Simulation summary

## Bi3SbTe6 [C2/m]
r²SCAN+rVV10 results
energy of formation: -0.2 eV per atom

## LaNiB [P213]
DFT-r2SCAN results
energy of formation: -0.3 eV per atom